| formula | symmetry | case | method | remark | result |
|---|---|---|---|---|---|
| LiInSi2O6 | C2/c | (001) surface, 10.1 Å film | HSE12 | - | calculated minimum vertical band gap 3.901 eV |
| Ca₂MgCu₂ | P3̄m1 | neutral Ca vacancy, supercell size: 30 atoms, reference: pure elements | LDA | doubtful: it includes the strain energy of another functional's geometry | defect formation energy 1.9 eV |
| FeCo₄Pd₃Pt₃Cu | Pm | - | HSE06 | doubtful: the cell isn't fully relaxed | D(E) averaged from about 0.4 eV below to about 0.4 eV above EF 0.266 states/eV per atom; degree of spin polarisation around EF -28.11 %; maximum atom-resolved spin moment 3.675 Bohr magnetons |
| TiPtPd | Pnma | neutral Pd vacancy, 24-atom cell | HISS | - | D(E) averaged from about 0.4 eV below to about 0.4 eV above EF 0.452 states/eV per atom |
| Mg3VRh4 | P4/mmm | neutral V vacancy, 32-atom cell | N12 | - | D(E) averaged from about 0.4 eV below to about 0.4 eV above EF 0.649 states/eV per atom; total spin moment per cell 0.000 Bohr magnetons; maximum atom-resolved spin moment 0.000 Bohr magnetons |
| La₃Ir | - | thin (100)-oriented layer, ~11 Å thick, outermost La replaced by Y | vdW-DF-C09 | - | E_vac − EF 2.4 eV |
| ScGa2AlN4 | Ama2 | - | PBEsol | - | CBM effective mass 0.42 m_e |
| La2Cu3MnGe4 | C222 | In substituting for Ge (site 1 of 3), 1 in 12 | PBEsol | - | energy of substitution 0.6 eV |
| ordered Hf₁.₅Ti₀.₅BiP | P3m1 | (112̄0) slab, 9.4 Å thick film | r2SCAN | - | mean nearest-neighbor separation 2.563 angstrom; vertical distance between the film's topmost and bottommost nuclei 8.510 angstrom; minimum distance between any two atoms 2.353 angstrom |
| Sc₆O | P3̄1m | - | HSE06 | - | D(E) averaged from about 0.4 eV below to about 0.4 eV above EF 1.067 states/eV per atom |
| CaZn₁₁ | I4₁/amd | - | OFR2 | - | D(E) averaged from about 0.4 eV below to about 0.4 eV above EF 0.195 states/eV per atom |
| SrSiBi2O8 | P-3 | - | HSE06 | - | ΔEf -1.4 eV per atom |